First-principles data

crystal  symmetry  observed  functional  magnetic moment per atom [μB per atom]
AgMgPuCl6  P-31c  -  r²SCAN+U  0.56
intermetallic Mn₁₄FeCo  #123  -  DFT-r2SCAN  0.61
thallium barium lead chloride (TlBaPb₂Cl₈)  #47  -  r²SCAN+rVV10  0.00
nickel platinum fluoride (NiPt₂F₈)  #12  -  r²SCAN+U  0.00
Fe3NiN  Cmcm  Fe3NiN (Pm-3m): saturation moment per atom 1.44 μB  DFT-r2SCAN  1.79
intermetallic NbV₅Mn₆  #65  -  DFT-r2SCAN  0.18
calcium lanthanum silicide (CaLaSi)  #62  -  DFT-r2SCAN  0.33
silver copper fluoride (Ag₆CuF₁₂)  #2  -  r²SCAN+U  0.00
EuB₅O₇F₃  #36  -  DFT-r2SCAN  0.44
SrMnC  P4/nmm  -  r²SCAN+rVV10  0.00
yttrium vanadium platinum germanide (Y₂VPt₃Ge₄)  #115  -  DFT-r2SCAN  0.00
Eu₃SbN  #221  -  r²SCAN+rVV10  4.20